First-principles data

crystal, case, theory, remark, "Zr 3d5/2 BE (vs. E_vac of the adsorbate-free surface, one-point calibration to experiment) [eV]"
"ZrO2(-111) (monoclinic, hydroxylated, bridging OH at 4.5 nm⁻²)", "surface Zr atom (bonded to 6 O, and to N of the adsorbate; 1.5 Å below the adsorbate-free surface's top heavy atom) beside the adsorbed product of the step O-Zr(C5H5)(NMe2)2* → O-ZrH(C5H5)(NMe2)* + MeN=CH2 (earlier: ZrCp(NMe2)3 binds at O-H and loses NMe2 as HNMe2), coverage 0.75 per nm²", r2SCAN ΔSCF on r2SCAN+rVV10 geometries, "its lab check passed, but had no case like this; its calibration, in a metal, may not carry over; the product may have lower forms; less sure for a transition metal in a compound", 186.03